Computed values

| Crystal | Space group | Functional | Remark | Alloy formation enthalpy from the I4̄ parent compounds ScAsS₄ and AlAsS₄ [meV/atom] |
|---|---|---|---|---|
| ScAl₃As₄S₁₆ | I4̄, #82 | r2SCAN+D3(BJ)-ATM | doubtful: the cell and its end members may not have kept one structure | 4.960 |